Simulation summary

[DFT (PBEsol)] monoclinic FeNi₃ (Cm, monoclinic), neutral Ni vacancy (V_Ni) (site 2 of 4), cell size N_atoms = 32: mean density of states in a window of roughly ±0.4 eV centred on E_F = 1.075 states/eV per atom, spin polarization around the Fermi energy = -57.80 %, cell spin magnetic moment = 35.89 μB, maximum site-projected spin moment = 2.723 μB
[EV93] trigonal CoAs₂O₆ (P3̄1m, trigonal), (101̄1)-oriented surface, slab thickness = 12.1 Å (remark: not the ground state): ionization potential = 6.0 eV
[r2SCAN meta-GGA] trigonal ReAcMgO₆ (P312, trigonal), (112̄0)-oriented surface, slab thickness = 5.2 Å: ⟨d_NN⟩ = 1.913 Å, film thickness t from the outermost nuclear positions = 6.155 Å, shortest nearest-neighbor distance = 1.709 Å
[r2SCAN meta-GGA] tetragonal Pd₂W (I4/mmm, tetragonal), neutral Pd vacancy (V_Pd), 27-atom cell, Pd-rich growth conditions: energy of formation = 2.2 eV